Fe6O7F5 in Pm | HSE06 | calculated direct band gap: 2.09 eV
monoclinic Tl<sub>3</sub>Pm<sub>2</sub>TbTe<sub>6</sub> in C2/m | HSE06 (remark: 4f levels left out) | calculated direct band gap: 1.76 eV | calculated electronic band gap E<sub>g</sub> with SOC included: 0.81 eV | calculated spin-orbit-corrected direct band-gap energy: 1.56 eV
monoclinic C<sub>14</sub>H<sub>14</sub>N<sub>4</sub>S<sub>4</sub> in C2/c | r2SCAN+rVV10 | calculated direct band gap: 3.45 eV
monoclinic Sr<sub>2</sub>CdCl<sub>6</sub> in P2<sub>1</sub>/c | HSE06 | calculated direct band gap: 5.74 eV | calculated electronic band gap E<sub>g</sub> with SOC included: 5.73 eV
monoclinic CaCoF<sub>5</sub> in Cm | r2SCAN+U | calculated direct band gap: 2.69 eV
Mg(SH)I in P63mc | HSE06 | calculated direct band gap: 4.41 eV | calculated electronic band gap E<sub>g</sub> with SOC included: 3.93 eV | calculated spin-orbit-corrected direct band-gap energy: 4.03 eV
Fr2NaCmF6 in Fm-3m | HSE06 | calculated direct band gap: 6.15 eV | calculated electronic band gap E<sub>g</sub> with SOC included: 5.41 eV
monoclinic Fe<sub>2</sub>GaCl<sub>8</sub> in Cm | HSE06 | calculated direct band gap: 1.52 eV
Fe2V3O8 in Cmc21 | r2SCAN+U | calculated direct band gap: 0.73 eV
cubic Ba<sub>3</sub>BiI<sub>3</sub> in Pm-3m | r2SCAN+rVV10 | calculated direct band gap: 0.99 eV | calculated electronic band gap E<sub>g</sub> with SOC included: 0.54 eV
tetragonal cupric oxide in I4/m | r²SCAN | calculated direct band gap: 0.73 eV
trigonal Rb<sub>3</sub>Bi(PO<sub>4</sub>)<sub>2</sub> in P-3m1 | HSE06 | calculated direct band gap: 5.49 eV | calculated electronic band gap E<sub>g</sub> with SOC included: 4.27 eV | calculated spin-orbit-corrected direct band-gap energy: 4.55 eV